[DFT (PBEsol)] PtNi5Al6 [P4/mmm]: density of states within about 0.4 eV of the Fermi level = 0.417 states/eV per atom
[r2SCAN meta-GGA] TlPdF3 [Pm-3m], In_{Tl}, 1 out of 8: density of states within about 0.4 eV of the Fermi level = 0.277 states/eV per atom